Simulation summary

According to DD-PBE0 on HSE06 geometries, Hf-site Ti complexed with Li at an interstitial site in m-hafnium oxide (charge 0, spin 1/2, about C1 symmetry, nucleus: Ti with 7 O at 2.02 to 2.41 Å and 1 Li at 2.31 Å, part of the defect and with the most spin) (remark: not checked against measurements) has a nuclear quadrupole coupling constant CQ of ⁴⁷Ti of -54.9 MHz.
At the r²SCAN on HSE06 geometries level, Ti-site Os in rutile titanium dioxide (charge +3, spin 1/2, about D2h symmetry, nucleus: Ti with 6 O at 1.91 to 2.09 Å, 3.64 Å from the atom with the most spin, mean of 4 alike) (remark: not checked against measurements; the sign means little, as η is near 1) shows a nuclear quadrupole coupling constant CQ of ⁴⁷Ti of -22.8 MHz.
At the r²SCAN on HSE06 geometries level, O-site F complexed with Hf-site Ti in HZO (HfZrO4) (Pc, no. 7) (polar orthorhombic phase, Hf and Zr in alternate (001) planes, charge 0, spin 1/2, on the O site with 2 Hf and 1 Zr at a mean 2.11 Å, about C1 symmetry, nucleus: Ti with 6 O at 2.02 to 2.43 Å and 1 F at 2.15 Å, part of the defect and with the most spin) (remark: not checked against measurements) shows a nuclear quadrupole coupling constant CQ of ⁴⁷Ti of 44.5 MHz.
At the DD-PBE0 on HSE06 geometries level, Si-site Al complexed with Hf-site Ti in zircon-type hafnium silicate (charge 0, spin 1/2, about Cs symmetry, nucleus: Ti with 8 O at 1.93 to 2.31 Å, part of the defect, 2.12 Å from the atom with the most spin) (remark: not checked against measurements) shows a nuclear quadrupole coupling constant CQ of ⁴⁷Ti of 24.9 MHz.